| crystal | theory | remark | ΔE‡ from the separately adsorbed reactants [eV] |
|---|---|---|---|
| the reaction Ru(C2H5)Cp(CO)2* + O* → Ru(CH3CH)Cp(CO)2* + OH* on Ru(10-11) | rev-vdW-DF2 | this method missed its lab check | 1.49 |